## SnWS$_2$Te$_2$ [Cm, no. 8], As atom occupying a Te lattice site (9-fold site), 1 in every 12 substituted
rev-vdW-DF2 results
remark: doubtful: it includes the strain energy of another functional's geometry
energy of substitution: 0.27 eV

## cubic Hf3N4 [I-43d], Y substituting for Hf, 1 in 12
GGA-PBEsol results
energy of substitution: 1.57 eV

## CuNi$_3$ [C2/m, no. 12], Fe atom occupying a Ni lattice site (next to 4 Cu and 8 Ni), 1 in every 27 substituted
GGA-PBEsol results
energy of substitution: -0.24 eV

## Mg$_2$SiTe$_4$ [I-42m, no. 121], As atom occupying a Te lattice site, 1 in every 20 substituted
r2SCAN+D4 results
remark: doubtful: it includes the strain energy of another functional's geometry
energy of substitution: 1.27 eV

## SnSi$_5$C$_6$ [C222, no. 21], P atom occupying a C lattice site (next to 4 Si), 1 in every 12 substituted
HSE06 results
remark: doubtful: it includes the strain energy of another functional's geometry
energy of substitution: 2.07 eV

## 1T-NbSe$_2$ [P-3m1, no. 164], Sr atom occupying a Nb lattice site, 1 in every 9 substituted
HSE06 results
remark: doubtful: it includes the strain energy of another functional's geometry
energy of substitution: 0.77 eV

## AlZnCu$_2$Se$_4$ [I-42m, no. 121], Sn atom occupying an Al lattice site, 1 in every 4 substituted
SCAN+rVV10 results
remark: doubtful: it includes the strain energy of another functional's geometry
energy of substitution: 1.33 eV

## AlTi$_3$C$_2$ MAX phase, Pt atom occupying an Al lattice site, 1 in every 8 substituted
PET-MAD-S 1.6 (machine-learned potential) results
energy of substitution: -0.60 eV